When the magnesium yttrium arsenide Mg2YAs2 in P-3m1 is calculated with HSE06 (remark: doubtful: it includes the strain energy of another functional's geometry), the ΔEf is -1.0 eV/atom.